At the r²SCAN level, LiTlSnF4 [P2_1/m] shows an electron density of states mass of 2.4 m_e, an effective density of conduction states at 300 K of 9.1e+19 per cm³, a distance to the next conduction band of 0.41 eV, a hole mass of 1.6 m_e, a hole density of states mass of 3.3 m_e and an effective density of valence states at 300 K of 1.5e+20 per cm³.
At the r²SCAN level, CuS3O9 [Cc] shows an electron density of states mass of 21 m_e, an effective density of conduction states at 300 K of 2.3e+21 per cm³, a distance to the next conduction band of its spin of 0.00 eV, a hole density of states mass of 14 m_e, an effective density of valence states at 300 K of 1.3e+21 per cm³ and a distance to the next valence band of its spin of 0.16 eV.
At the r2SCAN+U level, Sr3CoScO6 [R-3c] shows an electron density of states mass of 20 m_e, an effective density of conduction states at 300 K of 2.3e+21 per cm³, a distance to the next conduction band of 0.00 eV, a hole mass of 3.7 m_e, a hole density of states mass of 3.4 m_e and an effective density of valence states at 300 K of 1.6e+20 per cm³.
According to r²SCAN, BiCo2GaS6 [P2_1/m] has an electron density of states mass of 3.0 m_e, an effective density of conduction states at 300 K of 1.3e+20 per cm³, a distance to the next conduction band of 0.08 eV, a hole mass of 0.79 m_e, a hole density of states mass of 0.76 m_e and an effective density of valence states at 300 K of 1.7e+19 per cm³.
At the r²SCAN level, CuAuGa2O4 [P-6m2] shows an electron density of states mass of 0.47 m_e, an effective density of conduction states at 300 K of 8.2e+18 per cm³, a distance to the next conduction band of 1.37 eV, a hole mass of 0.73 m_e, a hole density of states mass of 4.6 m_e and an effective density of valence states at 300 K of 2.5e+20 per cm³.
At the r2SCAN+U level, FeAl2TeO8 [Cmmm] shows an electron density of states mass of 7.7 m_e, an effective density of conduction states at 300 K of 5.3e+20 per cm³, a distance to the next conduction band of its spin of 0.01 eV, a hole mass of 1.6 m_e, a hole density of states mass of 1.5 m_e and an effective density of valence states at 300 K of 4.8e+19 per cm³.
At the r²SCAN level, Na2Tl3PuO6 [C2/m] shows an electron density of states mass of 2.6 m_e, an effective density of conduction states at 300 K of 1e+20 per cm³, a distance to the next conduction band of its spin of 0.07 eV, a hole mass of 0.96 m_e, a hole density of states mass of 0.95 m_e and an effective density of valence states at 300 K of 2.3e+19 per cm³.
According to r2SCAN+rVV10, C15H14N2O4 [C2/c] has an electron density of states mass of 7.7 m_e, an effective density of conduction states at 300 K of 5.4e+20 per cm³, a distance to the next conduction band of 0.00 eV, a hole mass of 8.8 m_e, a hole density of states mass of 8.0 m_e and an effective density of valence states at 300 K of 5.6e+20 per cm³.
According to r2SCAN+rVV10, C20H20N2O8 [P-1] has an electron density of states mass of 4.3 m_e, an effective density of conduction states at 300 K of 2.2e+20 per cm³, a distance to the next conduction band of 0.17 eV, a hole mass of 44 m_e, a hole density of states mass of 20 m_e and an effective density of valence states at 300 K of 2.2e+21 per cm³.
According to r2SCAN+U+rVV10, RbGeVBr6 [P312] has an electron density of states mass of 4.4 m_e, an effective density of conduction states at 300 K of 2.3e+20 per cm³, a distance to the next conduction band of its spin of 1.43 eV, a distance to the conduction bottom of the other spin of 1.53 eV, a hole mass of 3.7 m_e and a hole density of states mass of 4.2 m_e.
According to r2SCAN+rVV10, KAgTiBr6 [P-31c] has an electron density of states mass of 3.6 m_e, an effective density of conduction states at 300 K of 1.7e+20 per cm³, a distance to the next conduction band of 0.00 eV, a hole mass of 7.3 m_e, a hole density of states mass of 17 m_e and an effective density of valence states at 300 K of 1.7e+21 per cm³.
At the r²SCAN level, Cs2LiCrH6 [P-3m1] shows an electron density of states mass of 2.6 m_e, an effective density of conduction states at 300 K of 1e+20 per cm³, a distance to the next conduction band of its spin of 0.14 eV, a hole density of states mass of 34 m_e, an effective density of valence states at 300 K of 5e+21 per cm³ and a distance to the next valence band of its spin of 0.00 eV.
According to r2SCAN+rVV10, (NO2)RhF6 [P2/m] has an electron density of states mass of 15 m_e, an effective density of conduction states at 300 K of 1.5e+21 per cm³, a distance to the next conduction band of its spin of 0.00 eV, a hole mass of 46 m_e, a hole density of states mass of 27 m_e and an effective density of valence states at 300 K of 3.4e+21 per cm³.
According to r²SCAN, scandium metaphosphate (ScP3O9) [Cc] has an electron density of states mass of 6.7 m_e, an effective density of conduction states at 300 K of 4.4e+20 per cm³, a distance to the next conduction band of 0.02 eV, a hole mass of 5.7 m_e, a hole density of states mass of 8.7 m_e and an effective density of valence states at 300 K of 6.5e+20 per cm³.
At the r2SCAN+rVV10 level, K2VTe3 [P-1] shows an electron density of states mass of 6.4 m_e, an effective density of conduction states at 300 K of 4.1e+20 per cm³, a distance to the next conduction band of its spin of 0.06 eV, a hole mass of 5.7 m_e, a hole density of states mass of 6.4 m_e and an effective density of valence states at 300 K of 4e+20 per cm³.
At the r²SCAN level, Na2AgF4 [P2_1/c] shows an electron density of states mass of 26 m_e, an effective density of conduction states at 300 K of 3.3e+21 per cm³, a distance to the next conduction band of its spin of 0.00 eV, a hole mass of 28 m_e, a hole density of states mass of 27 m_e and an effective density of valence states at 300 K of 3.5e+21 per cm³.